Simulation summary

| Compound | Space group | Case | Theory | Remark | Result |
|---|---|---|---|---|---|
| an extra Al atom in amorphous Y2O3 | - | charge +3, Fermi level at mid-gap, mean over cells' lowest sites | r2SCAN | not checked against measurements; a learned potential made the glass; the glass settled further in some cells | solution energy with bulk aluminum as the reference state -3.45 eV; formation energy with μ_Al set to the energy of an isolated Al atom -7.04 eV |
| gaseous AsOCl3 | - | name: trichlorooxoarsenic | ωB97X-D3(BJ) | - | internuclear separation R(As–O) 1.597 Å; centre-to-ligand As–Cl distance 2.112 Å; chlorine–arsenic–chlorine angle 103 deg; smallest angle between As–Cl and As–O bonds at the same As atom 115 deg; max. bond angle Cl-As-O 116 deg |
| Nb-N bond breaking by aqueous HCl etchant on surface-oxidized Nb nitride (surface cluster model NbO(OH)2-NHNbO(OH)2) | - | route starting with metal binding of the new group, in 1 M pre-associated etchant with 3 extra explicit solvent waters | ωB97M-V/SMD//B3LYP-D4 | this method missed its lab check; rough, as its top isn't a saddle; the metal has fewer neighbors than in many solids, so may react far more easily than its film; the metal may hold too few waters; ωB97M-V's barriers on metals are below measured ones; forms with a further bridge, which can be much lower, were left out | Gibbs energy of activation at 25 °C taken as the largest increase from the reactants or any preceding minimum 31.7 kJ/mol; per-bond log10 TST rate (rate in s⁻¹) for 1 M preassociated etchant at T = 25 °C 7.2 |
| tricarbonyl(2,3-dimethylbutadiene)ruthenium adsorbed on bare β-Mo2N(001) | - | undissociated, 0.69 molecules/nm² | r²SCAN+rVV10 | this method missed its lab check; partly dissociated, with a bond stretched by over 18%; the surface is metastable, as it has a lower form | adsorption energy, defined as E(adsorbate/surface) − E(surface) − E(free adsorbate) -3.98 eV |
| Pd at the Mo Σ3 (111) symmetric tilt GB with [1-10] tilt axis (bcc) | - | area per solute atom of 0.69 nm² | r2SCAN | only its sign was checked against measurements | change in Griffith work of interfacial separation per solute atom (Rice-Wang, negative if embrittling), solute kept at the site where cleavage finds it -0.25 eV; change in work of separation per area, solute retained at the site exposed by cleavage -0.06 J/m^2 |
| isolated neutral As–Se diatomic system | - | ΔE = E_pair − ΣE_atom, lowest electronic state identified | scalar-relativistic PBE0 | not checked against measurements | energy relative to the separated atoms at R = 2 Å -3.140 eV |
| O in place of one Si atom 0.6 Å below the Si-terminated hexagonal MoSi2(10-11) surface | - | off-site relaxation of O | RPBE on rescaled rev-vdW-DF2 geometries | the same calculation in rev-vdW-DF2 missed its lab check on pure metals; metastable, as the impurity lies lower away from the site | energy to replace one silicon atom with oxygen, using gaseous H2O minus H2 as the source and solid silicon as the sink 0.82 eV; seg. energy (ref. like site at depth 4.5 Å, negative favors this site) -2.62 eV |
| hydroxylated α-Al2O3(1-102) (4.1 terminal OH/nm², 4.1 bridging OH/nm²) | - | surface Al atom (bonded to 6 O; 1.5 Å below the surface's top heavy atom; one of 5 alike) | r²SCAN on r²SCAN+rVV10 geometries | - | ground-state Bader charge of Al 2.52 e; Al Bader charge (core-hole state, incl. hole charge) 2.96 e |
| clean Si-Co-Si trilayer-terminated CoSi2(111) | - | Sn atom (bonded to 4 N, and to Co and Si of the surface) of intact adsorbed Sn(NMe2)4, surface coverage 0.91 nm⁻² | r²SCAN+rVV10 | partly dissociated, with a bond stretched by over 18%; at best metastable, as a reacted form is lower | smallest bond length d(Sn–N) 2.07 Å; largest bonded Sn–N distance 2.46 Å; Sn–Co bond length to the surface 2.59 Å; Sn–Si bond length to the surface 2.88 Å; height relative to the topmost heavy atom of the surface before adsorption 2.0 Å |
| wurtzite AlN with Ca on 16.7% of the cation sites and Zr on 16.7% of the cation sites | - | (0001) film at +3% biaxial strain, one quasi-random Al32Ca8Zr8N48 cell, single domain | PBEsol | the same calculation in r2SCAN+rVV10 missed its lab check | substrate-clamped piezoelectric constant d33,f in the out-of-plane direction 18.90 pm/V |
| anti-CdI2-type dititanium monoxide | P-3m1 | r²SCAN geometry | LAK + Boltzmann transport with a constant mean free path | the same calculation in r2SCAN missed its lab check | apparent Hall density at T = 295 K based on the magnitude of the average RH 2.51 ×10²² cm⁻³; 295 K Hall mobility per nm of MFP 1.54 cm²/Vs |
| Si(OEt)4 adsorbed on bare monoclinic ZrO2(-111) | - | undissociated, 0.75 molecules/nm² | r²SCAN+rVV10 | - | shortest O-Zr bond length between adsorbate and surface 2.26 Å; shortest Si-O bond length between adsorbate and surface 1.74 Å; maximum change in Si–O bond length upon adsorption 0.118 Å; maximum change in C–O bond length upon adsorption 0.020 Å |
| RhCl(CO)2* → RhCl(CO)* + CO* on Rh(111) precovered with 11.9 H atoms/nm² | - | simulation cell of 1.01 nm² in the surface plane | harmonic transition-state theory on optB88-vdW//rev-vdW-DF2 | the same calculation in rev-vdW-DF2 missed its lab check on clean surfaces' barriers; may be too fast, as any rise to the separated fragments isn't counted | base-10 logarithm of the forward reaction rate constant in s⁻¹ at 200 °C 10.9; base-10 logarithm of the forward reaction rate constant in s⁻¹ at 300 °C 11.2; base-10 logarithm of the forward reaction rate constant in s⁻¹ at 400 °C 11.4; decadic logarithm of the reactive sticking coefficient at 300 °C in the absence of blocking by the layer 0.0 |
| Ru(0001), with a quarter layer of O in hcp hollows (2×2) | - | surface Ru atom (bonded to H and 9 Ru, and to C of the adsorbate; 1.2 Å below the adsorbate-free surface's top heavy atom) beside reacted AlHMe2 (split into CH4Al (on O and Ru) and CH3 (on Ru)), coverage 0.99 per nm² | RPBE ΔSCF on r²SCAN+rVV10 geometries | its lab check passed, but had no case like this; other products may be lower | Ru 3d5/2 core-level binding energy relative to EF (calibrated against one experimental peak) 279.66 eV; Ru 3d5/2 core-level shift with respect to the substrate line -0.34 eV |
| amorphous InGaZnO4 (cooled at 3 K/ps) | - | Ga atom (bonded to 5 O; to 6 O without the defect; 2.21 Å from the defect) at an O vacancy holding one H (charge +1; as H on metal; the missing O was bonded to 2 In, 1 Ga and 1 Zn; nearest metals In at 2.1 Å, Zn at 2.2 Å, Ga at 2.2 Å, In at 2.8 Å and Ga at 3.3 Å) | r2SCAN | not checked against measurements; a learned potential made the glass; includes a lasting rearrangement of the glass; without the cell's charged background, about 0.2 eV higher per unit of positive charge; with the core hole its sign may differ | initial-state gallium 1s core-electron binding energy minus its mean value in the film without defects 0.61 eV; initial-state contribution to the Ga 1s binding energy shift, referenced to the same atom with no defect present 0.51 eV |
| the aqueous equilibrium [Cr(H2O)6]³⁺ + C2H3N3 ⇌ [Cr(C2H3N3)(H2O)5]³⁺ + H2O | - | ligand, in any protonation state: 1,2,4-triazole | r²SCAN-D4/SMD//B3LYP-D4 with 12 explicit outer waters | the same calculation in ωB97M-V/SMD missed its lab check; the method's mean absolute error on like measurements is 1.9 log units | binding constant expressed as log10 K at 25 °C 3.7 |